Calculated properties

- Ba4Se3S5 (P1): PBE0 (remark: doubtful: it includes the strain energy of another functional's geometry) energy relative to the composition-weighted average of BaSe2 and BaS2 in their C2/c forms 16.30 meV/atom